Ethanethiol adsorbed on amorphous SiO2 surface bearing 4.1 OH groups per nm² (1.45 nm² surface unit cell) was studied in transition-state theory on HSE06-D3(BJ)//r²SCAN+rVV10 (remark: not checked against measurements; one patch of a glass that a learned potential made; the slab has a lower form), where its activation energy of non-dissociative desorption at 250 °C (Arrhenius) equals 0.79 eV, its log10 of the rate coefficient for molecular desorption in s⁻¹ at 150 °C equals 6.6, its log10 of the rate coefficient for molecular desorption in s⁻¹ at 250 °C equals 8.5, its log10 of the rate coefficient for molecular desorption in s⁻¹ at 350 °C equals 9.7 and its log10 of the rate coefficient for molecular desorption in s⁻¹ at 450 °C equals 10.5. Within transition-state theory on r²SCAN+rVV10, MoCl5 adsorbed on a full inhibitor layer of bis(dimethylamino)dimethylsilane (bound by SiMe2(NMe2)2 → SiC4H12N* + C2H6N*; 1.3 per nm²), less one molecule per cell, on pristine W(110) (1.48 nm² surface unit cell) (remark: not checked against measurements; with estimated vibrations) is found to have an activation energy of non-dissociative desorption at 400 °C (Arrhenius) of 6.54 eV, a log10 of the pre-exponential for desorption of the adsorbed molecule without reaction, in s⁻¹, at 400 °C of 18.7, a log10 of the rate coefficient for molecular desorption in s⁻¹ at 250 °C of -44.3, a log10 of the rate coefficient for molecular desorption in s⁻¹ at 400 °C of -30.3 and a log10 of the rate coefficient for molecular desorption in s⁻¹ at 550 °C of -21.4. Methanethiol adsorbed on amorphous Si3N4 with surface densities of 4.3 NH2 and 4.3 NH per nm² (1.16 nm² surface unit cell) was studied in transition-state theory on r²SCAN+rVV10 (remark: not checked against measurements; one patch of a glass that a learned potential made; the slab has a lower form), where its activation energy of non-dissociative desorption at 250 °C (Arrhenius) equals 0.51 eV, its log10 of the pre-exponential for desorption of the adsorbed molecule without reaction, in s⁻¹, at 250 °C equals 16.0, its log10 of the rate coefficient for molecular desorption in s⁻¹ at 150 °C equals 9.8, its log10 of the rate coefficient for molecular desorption in s⁻¹ at 250 °C equals 11.0, its log10 of the rate coefficient for molecular desorption in s⁻¹ at 350 °C equals 11.8 and its log10 of the rate coefficient for molecular desorption in s⁻¹ at 450 °C equals 12.4. (tert-butylimido)tris(dimethylamido)tantalum adsorbed on a full inhibitor layer of aniline (bound by aniline → C6H6N* + ½ H2; 1.9 per nm²), less one molecule per cell, on pristine Ru(0001) (1.57 nm² surface unit cell) was studied in transition-state theory on rev-vdW-DF2//r²SCAN+rVV10 (remark: not checked against measurements; with estimated vibrations), where its activation energy of non-dissociative desorption at 250 °C (Arrhenius) equals 2.34 eV, its log10 of the rate coefficient for molecular desorption in s⁻¹ at 150 °C equals -4.2, its log10 of the rate coefficient for molecular desorption in s⁻¹ at 250 °C equals 1.1 and its log10 of the rate coefficient for molecular desorption in s⁻¹ at 350 °C equals 4.7. Within transition-state theory on r²SCAN+rVV10, HfCl4 adsorbed on a full inhibitor layer of (dimethylamino)trimethylsilane (bound by SiMe3(NMe2) + H* → SiC3H9* + C2H7N; 2.7 per nm²), less one molecule per cell, on amorphous Al2O3 surface bearing 7.2 OH groups per nm² (1.11 nm² surface unit cell) (remark: not checked against measurements; one patch of a glass that a learned potential made; the slab has a lower form; with estimated vibrations) is found to have an activation energy of non-dissociative desorption at 250 °C (Arrhenius) of 1.83 eV, a log10 of the pre-exponential for desorption of the adsorbed molecule without reaction, in s⁻¹, at 250 °C of 18.4, a log10 of the rate coefficient for molecular desorption in s⁻¹ at 150 °C of -3.4, a log10 of the rate coefficient for molecular desorption in s⁻¹ at 250 °C of 0.8 and a log10 of the rate coefficient for molecular desorption in s⁻¹ at 350 °C of 3.6. Within transition-state theory on r²SCAN+rVV10, MoOF4 adsorbed on a full inhibitor layer of acetylacetone (enol) (bound by Hacac → C5H7O2* + ½ H2; 3.3 per nm²), less one molecule per cell, on bare Mo(110) (1.54 nm² cell) (remark: not checked against measurements; with estimated vibrations) is found to have an activation energy of non-dissociative desorption at 400 °C (Arrhenius) of 3.19 eV, a log10 of the pre-exponential for desorption of the adsorbed molecule without reaction, in s⁻¹, at 400 °C of 17.2, a log10 of the rate coefficient for molecular desorption in s⁻¹ at 250 °C of -13.5, a log10 of the rate coefficient for molecular desorption in s⁻¹ at 400 °C of -6.7 and a log10 of the rate coefficient for molecular desorption in s⁻¹ at 550 °C of -2.3. Imidazole adsorbed on amorphous HfO2 surface bearing 6.7 OH groups per nm² (1.19 nm² surface unit cell) was studied in transition-state theory on optB88-vdW//r²SCAN+rVV10 (remark: not checked against measurements; one patch of a glass that a learned potential made), where its activation energy of non-dissociative desorption at 250 °C (Arrhenius) equals 1.40 eV, its log10 of the rate coefficient for molecular desorption in s⁻¹ at 150 °C equals 0.9, its log10 of the rate coefficient for molecular desorption in s⁻¹ at 250 °C equals 4.1, its log10 of the rate coefficient for molecular desorption in s⁻¹ at 350 °C equals 6.2 and its log10 of the rate coefficient for molecular desorption in s⁻¹ at 450 °C equals 7.8.